DFT results

Si2N2O [Cmc21], Bi on Si's site, charge -2, spin 1/2, about C1 symmetry by HSE (remark: this charge is never the stable one) → net spin on all the Bi atoms 0.55 electrons, net spin on all the N atoms 0.31 electrons, net spin on all the O atoms 0.10 electrons, net spin on all the Si atoms 0.05 electrons
the reactant complex of the gas-phase silylation ScCl3 + Si2Cl6 → Sc(SiCl3)Cl2 + SiCl4, singlet by PW6B95-D3(BJ)//ωB97X-D3(BJ) (remark: not checked against measurements) → enthalpy at 298 K relative to the separated reactants -61.8 kJ/mol
reaction intermediate along the gas-phase insertion pathway from RuCl2(CO)3 and SiCl2 to Ru(SiCl3)Cl(CO)3, singlet, with both the old and the new bonds by PW6B95-D3(BJ)//ωB97X-D3(BJ) (remark: not checked against measurements) → enthalpy at 298 K relative to the separated reactants -233.7 kJ/mol
Mg atom occupying an W site in amorphous W36Si14N50, mean over sites by PBEsol on r2SCAN geometries (remark: not checked against measurements; a learned potential made the glass; the glass settled further at some sites) → substitution energy (against bulk Mg and bulk W) -0.82 eV